First-principles data

AlBa₂BiTe₅ (Cmc2₁) by r²SCAN shifted to the HSE06 gap + spin-orbit coupling -> refractive index at long wavelengths 3.08, electronic permittivity 9.50, refractive index at 589 nm 3.56, birefringence at long wavelengths 0.164, birefringence at 589 nm 0.143, onset of direct absorption at 1 per μm 1.52 eV